Sc_Cu at the ISF on the (111) plane in Cu (copper) (No. 225) was studied in r²SCAN (remark: this method missed its lab check), where its Δγ per 1% of sites (dilute random solution estimate) equals -3.8 mJ/m².
Zn solute atom at an Ru lattice site near the I1 SF on (0001) of Ru (ruthenium metal) (No. 194) was studied in r²SCAN (remark: this method missed its lab check; the reference site may not be converged), where its Δγ per 1% of sites (dilute random solution estimate) equals -15.2 mJ/m².
Ti_Au at the ISF on the (111) plane in Au (gold) (No. 225) was studied in r²SCAN (remark: this method missed its lab check), where its Δγ per 1% of sites (dilute random solution estimate) equals 4.4 mJ/m².
Within r²SCAN, La on Zr's site at the I2 stacking fault on (0001) in Zr (P63/mmc) (remark: this method missed its lab check) is found to have a Δγ per 1% of sites (dilute random solution estimate) of -9.9 mJ/m².